DFT results

We ran r²SCAN on HSE06 geometries on a gold substitutional next to a nitrogen substitutional in c-silicon (charge +1, spin 1/2, about C1 symmetry, nucleus: Si with 3 Si at 2.32 to 2.37 Å and 1 Au at 2.42 Å, 4.07 Å from the atom with the most spin) and found that its integrated spin magnetization in the atom's Voronoi volume is 0.160 electrons.